| crystal | symmetry | case | theory | remark | conduction band minimum below the vacuum level [eV] |
|---|---|---|---|---|---|
| BeZnS2 | Cm | (010) surface, 3.6 Å film | r2SCAN+D4 | - | 2.5 |
| chalcopyrite AgGaS2 | I-42d | (110) surface, 8.0 Å film | r²SCAN | - | 4.0 |
| GaTaO4 (gallium tantalate) | #12 | (001)-oriented surface, t_film = 19.1 Å | HSE06 | - | 2.7 |
| Pt4S3Se5 | - | atomically thin sheet | rev-vdW-DF2 | doubtful | 4.3 |
| NbZrNO3 (100) surface | #4 | t_film = 10.0 Å | HSE06 | - | 3.9 |
| RbRuF6 (rubidium hexafluororuthenate(V)) | - | (11-20)-oriented slab, around 8 Å in thickness | r²SCAN | - | 6.4 |
| MgBaAsH (101) surface | #129 | t_film = 11.9 Å | r2SCAN+D3(BJ) | - | 3.0 |
| Zn5S2SeTe2 (11-20) surface | #160 | t_film = 6.0 Å | HSE06 | - | 3.2 |
| Sn7MgO8 | #38 | atomically thin sheet, 1L nanosheet | rMS-RPBEl | doubtful | 2.1 |
| GeSSe | - | atomically thin sheet | r2SCAN+D3(BJ) | doubtful | 3.9 |
| Ga5NPAs3 (100) surface | #44 | t_film = 7.6 Å | HSE06 | - | 4.3 |
| AlWN2 (11-20) surface | #156 | t_film = 4.5 Å | HSE06 | - | 3.1 |
| CsKPdH2 | I4mm | (110) surface, 12.0 Å film | HLE17 | - | 1.5 |
| LaRbS2 (11-20) surface | #166 | t_film = 8.5 Å | WC | - | 1.6 |
| Cd4HgSeTe4 | Cm | (010) surface, 6.8 Å film | LDA | - | 3.9 |
| CsVS3 | - | (100) film, about 10 Å thick (on the ordered crystal's own axes), with Se for the outermost S | LDA | - | 4.3 |